We ran r²SCAN+D4 on KInO2 [P63/mmc] and found that its formation energy is -1.85 eV per atom. We ran GGA-PBEsol on Zr2Ag2InSn3 [Fmmm] and found that its formation energy is -0.32 eV per atom. Measurements on CoSn (P6/mmm) find a formation enthalpy of -7 kcal/mol (298 K). We ran MACE-MPA-0 (machine-learned potential) on CoSn [P6₃/mmc] and found that its formation energy is 0.01 eV per atom. We ran GGA-PBEsol on Zr₄Pt₂Pd₂Al₃Ga [Imm2] and found that its formation energy is -0.86 eV per atom. We ran HSE on Zr₄N₃O [Cmmm] and found that its formation energy is -2.01 eV per atom. When Li₂TiN₂ [P-3m1] is calculated with PET-OMat-S (machine-learned potential), the formation energy is -1.11 eV per atom. When an isolated sheet of ScBi₂SbSe₆ [Cm] (1-layer) is calculated with rVV10, the formation energy is -0.59 eV per atom. We ran r²SCAN+D3(BJ) on CdSnZnO3 [P21/m] and found that its formation energy is -1.38 eV per atom.